formula; space group; theory; remark; top optical phonon [cm-1]
In1 Pt1 Rh1 Sc1; I-4m2; PET-OMat-S (machine-learned potential); without LO-TO splitting; 245